Calculated properties

| Formula | Space group | Method | Remark | ΔH_mix relative to K2LiAlP2 (Ibam) and K2LiGaP2 (Ibam) [meV atom⁻¹] |
|---|---|---|---|---|
| orthorhombic K4Li2AlGaP4 | I222 | HSE06 | doubtful: it includes the strain energy of another functional's geometry | 0.603 |